Computed values

compound; system; method; remark; result
gaseous GaMe2(CH2tBu); name: dimethyl(neopentyl)gallium; ωB97X-D3(BJ); -; zero-point energy 6.025 eV
gaseous MoCl3(NCMe); name: (acetonitrile)trichloromolybdenum; ωB97X-D3(BJ); -; zero-point energy 1.389 eV
gaseous InCl3(PH3); name: trichloro(phosphine)indium; ωB97X-D3(BJ); -; "zero-point energy 0.830 eV; lowest harmonic wavenumber 36 cm-1; highest harmonic wavenumber 2547 cm-1"
gaseous AlCl(OSiH3); name: chloro(siloxo)aluminium; ωB97X-D3(BJ); -; "zero-point energy 0.847 eV; highest harmonic wavenumber 2254 cm-1"
gaseous MoCl4(OEt)⁻; triplet, anion of: tetrachloro(ethoxo)molybdenum; ωB97X-D3(BJ); -; zero-point energy 2.070 eV
gaseous Sb(SiMe3)⁺; doublet, rearranged, cation of: (trimethylsilyl)antimony; ωB97X-D3(BJ); -; zero-point energy 3.024 eV
gaseous Ru(C4H6)(CO)⁻; doublet, anion of: (butadiene)(carbonyl)ruthenium; ωB97X-D3(BJ); -; zero-point energy 2.559 eV
gaseous Nb(OEt)3; name: triethoxoniobium; ωB97X-D3(BJ); -; zero-point energy 5.757 eV
gaseous SiMe3(acac); name: (acetylacetonato)trimethylsilane; ωB97X-D3(BJ); -; zero-point energy 6.128 eV
gaseous ZnBrI; name: bromoiodozinc; ωB97X-D3(BJ); -; zero-point energy 0.045 eV
gaseous AlMe2(StBu); name: (tert-butanethiolato)dimethylaluminium; ωB97X-D3(BJ); -; zero-point energy 5.352 eV
gaseous SnH2(vinyl)⁻; singlet, anion of: dihydrido(vinyl)tin; ωB97X-D3(BJ); -; "zero-point energy 1.423 eV; lowest harmonic wavenumber 98 cm-1; highest harmonic wavenumber 3140 cm-1"
gaseous HfH3⁻; singlet, anion of: hafnium trihydride; ωB97X-D3(BJ); a ground state's spin is unsure; zero-point energy 0.299 eV
gaseous In(OAc)3⁻; doublet, anion of: tris(acetato)indium; ωB97X-D3(BJ); -; zero-point energy 4.143 eV
gaseous SnH3(NHMe)⁺; doublet, cation of: trihydrido(methylamido)tin; ωB97X-D3(BJ); -; zero-point energy 1.994 eV
gaseous FeOF2⁺; quartet, cation of: difluorooxoiron; ωB97X-D3(BJ); a ground state's spin is unsure; zero-point energy 0.180 eV
gaseous MoO(OMe)2⁺; doublet, cation of: dimethoxooxomolybdenum; ωB97X-D3(BJ); -; zero-point energy 2.382 eV
gaseous InOBr; name: bromooxoindium; ωB97X-D3(BJ); -; zero-point energy 0.085 eV
gaseous MnS2⁻; quintet, anion of: manganese disulfide; ωB97X-D3(BJ); -; zero-point energy 0.057 eV
gaseous ZnClBr; name: bromochlorozinc; ωB97X-D3(BJ); -; zero-point energy 0.059 eV
gaseous TeH(CF3); name: hydrido(trifluoromethyl)tellurium; ωB97X-D3(BJ); -; "zero-point energy 0.562 eV; lowest harmonic wavenumber 139 cm-1; highest harmonic wavenumber 2218 cm-1"
gaseous Sb(NMe2)2⁻; singlet, anion of: bis(dimethylamido)antimony; ωB97X-D3(BJ); -; zero-point energy 4.404 eV
gaseous GaCl(OEt)⁺; singlet, cation of: chloro(ethoxo)gallium; ωB97X-D3(BJ); -; zero-point energy 1.957 eV
gaseous TeO2Br⁺; singlet, rearranged, cation of: bromodioxotellurium; ωB97X-D3(BJ); -; zero-point energy 0.181 eV
gaseous GaMePh; name: methyl(phenyl)gallium; ωB97X-D3(BJ); -; zero-point energy 3.442 eV
gaseous Hf(OMe)4⁺; doublet, cation of: tetramethoxohafnium; ωB97X-D3(BJ); -; zero-point energy 4.472 eV
gaseous Hf(OMe)2⁻; doublet, anion of: dimethoxohafnium; ωB97X-D3(BJ); -; zero-point energy 2.205 eV
gaseous CdBr; name: cadmium monobromide; ωB97X-D3(BJ); -; "zero-point energy 0.014 eV; harmonic wavenumber 233 cm-1"
gaseous SnCl3(NEt2); name: trichloro(diethylamido)tin; ωB97X-D3(BJ); -; zero-point energy 3.914 eV
gaseous RhMe⁺; doublet, cation of: methylrhodium; ωB97X-D3(BJ); -; "zero-point energy 0.939 eV; lowest harmonic wavenumber 533 cm-1; highest harmonic wavenumber 3148 cm-1"
gaseous SnI⁻; triplet, anion of: tin monoiodide; ωB97X-D3(BJ); -; "zero-point energy 0.010 eV; harmonic wavenumber 160 cm-1"
gaseous RuCp2⁺; doublet, cation of: bis(cyclopentadienyl)ruthenium; ωB97X-D3(BJ); -; zero-point energy 4.664 eV